At the HSE06 ΔSCF on r2SCAN geometries level, the germanium-fluorine pair (Ge_Si–F_i) in 4H-silicon carbide (4H polytype, charge -1, on the Si site with 4 C at 1.88 to 1.89 Å, atom: F with 3 Si at 1.87 Å and 6 C at 2.27 to 2.30 Å, part of the defect) (remark: such values missed their lab check, which had only other elements) shows a F 1s core-level shift with respect to F_C in the +1 charge state of -2.79 eV.
At the HSE06 ΔSCF on r2SCAN+rVV10 geometries level, an F atom (bonded to Hf of the surface; accepting an H bond from O) of reacted SiMe3F (split into C3H9Si (on O) and F (on Hf)) on HfO2(-111) (monoclinic, hydroxylated, 2.3 terminal OH nm⁻² + 2.3 bridging OH nm⁻²) (surface coverage 0.76 nm⁻²) (remark: not checked against measurements; other products may be lower) shows a core-level F 1s binding-energy shift (relative to F bonded to Si in gaseous SiMe3F) of -2.63 eV.
According to r2SCAN ΔSCF on r2SCAN+rVV10 geometries, an F atom (in F5W; bonded to W; F-W 1.89 Å) of the adsorbed product of the step O-H* + WF6 → O-WF5* + HF on surface-hydroxylated bixbyite-structured In2O3(111) bearing 3.4 bridge-bonded OH per nm² (surface coverage 0.56 nm⁻²) (remark: not checked against measurements; the product may have lower forms; less sure, as electrons probably drifted into a level that the hole pulls down) has a F 1s core-electron binding energy shift (ΔCEBE) relative to F bound to W in an isolated WF6 molecule of -3.80 eV and a final-state term of ΔBE(F 1s) vs. gas-phase WF6 (reference F bonded to W) of -1.16 eV.